r2SCAN gives monoclinic Ca-Zn-In compound Ca₆ZnIn₃ (space group P2₁/m, No. 11) a ρλ along the worst axis of 103 ×10⁻¹⁶ Ω m².

r2SCAN+rVV10 gives La2CeP3 (space group P-3m1) a site-resolved magnetic moment (Ce) of 0.81 μB.

r2SCAN predicts that orthorhombic Sc₃Bi₂Se (scandium bismuth selenide) (space group Fddd, No. 70) has an enthalpy of formation of -1.13 eV atom⁻¹.

r2SCAN gives tetragonal Rh-Pd-Al compound RhPdAl₂ (space group P4/mmm, No. 123) a real permittivity ε′ at 633 nm of -4.2 and an absorptive part ε_2 of the complex permittivity for 633 nm light of 7.6.